DFT-r2SCAN run on tetragonal Sr5Si2As (I4/mcm, no. 140), neutral Si-site vacancy (V_Si), 32-atom cell finished: largest shift of a host atom = 0.174 Å